Calculated properties

Task: estimate the r²SCAN+rVV10 result for BiRhRuO6 [P1].
Answer: atomic volume 12 Å³/atom

Task: estimate the revTPSS result for Co<sub>12</sub>Rh<sub>3</sub>Pt [Imm2, #44].
Answer: atomic volume 11 Å³/atom

Task: estimate the r²SCAN+rVV10 result for Au<sub>2</sub>VSb [Pmma, #51].
Answer: density 12.35 g/cm3, formation energy with respect to competing phases 30 meV/atom, E<sub>coh</sub> per atom 3.96 eV atom⁻¹ and density of states at the Fermi level 0.33 per eV per atom

Task: estimate the r²SCAN+U result for MnRhZrO<sub>5</sub> [Cc, #9].
Answer: magnetization M 0.5 Bohr magnetons per atom

Task: estimate the r²SCAN+U result for NiAl<sub>3</sub>O<sub>4</sub>(OH)<sub>4</sub> [Pmn2<sub>1</sub>, #31].
Answer: heat of formation -2.2 eV atom⁻¹

Q: What does DFT (r2SCAN) give for MgMnB<sub>4</sub> [P6/mmm, #191]?
A: The density is 3.86 g/cm3, the formation energy with respect to competing phases is 46 meV/atom, the E<sub>coh</sub> per atom is 5.20 eV atom⁻¹ and the density of states at the Fermi level is 0.27 per eV per atom.

Q: What does hybrid DFT (HSE06) give for Cs<sub>2</sub>ZnSn [Cmcm, #63]?
A: The computed minimum vertical gap between the valence and conduction bands is 1.06 eV and the computed fundamental gap including spin–orbit effects is 1.07 eV.

Q: What does r²SCAN+rVV10 give for Bi<sub>2</sub>MnHfS<sub>6</sub> [P2<sub>1</sub>/c, #14]?
A: The maximum magnetic moment on an individual atom is 4.22 μB and the E(lowest non-FM order) − E(FM) is -21 meV per magnetic atom.

Task: estimate the r²SCANh result for MnRuIrBe [P4mm, #99] (remark: the magnetic order is undecided).
Answer: maximum magnetic moment on an individual atom 3.63 μB, saturation magnetisation μ_0M_s 0.63 T and E(lowest non-FM order) − E(FM) 13 meV per magnetic atom

Q: What does DFT (r2SCAN) give for Y<sub>2</sub>MoO<sub>5</sub> [C2/m, #12]?
A: The density is 5.54 g/cm3, the formation energy with respect to competing phases is 46 meV/atom and the E<sub>coh</sub> per atom is 6.73 eV atom⁻¹.

Q: What does DFT (r2SCAN) give for Fe4Ir3Ga [P-6m2]?
A: The density is 13.59 g/cm3, the formation energy with respect to competing phases is 176 meV/atom, the E<sub>coh</sub> per atom is 5.44 eV atom⁻¹ and the density of states at the Fermi level is 0.56 per eV per atom.

Task: estimate the r²SCAN+rVV10 result for LaMn2SnBi5 [P21/m] (remark: the magnetic order is undecided).
Answer: magnetization M 0.0 Bohr magnetons per atom

Q: What does DFT (r2SCAN) give for the (110) surface of Zr4CoPd4Sn4 [P-43m]?
A: The surface energy γ is 1.6 J/m^2.

Q: What does DFT (r2SCAN) give for the (011) surface of Ag2TeO3 [P21/c]?
A: The surface energy γ is 0.3 J/m^2.

Task: estimate the DFT (r2SCAN) result for LiFe<sub>2</sub>Pt<sub>9</sub> [P4/mmm, #123].
Answer: atomic volume 15 Å³/atom

Task: estimate the DFT (r2SCAN) result for Hf<sub>2</sub>Ni<sub>3</sub>Cu<sub>4</sub>Cd<sub>2</sub>Zn [P6<sub>3</sub>mc, #186].
Answer: bulk elastic modulus 152 GPa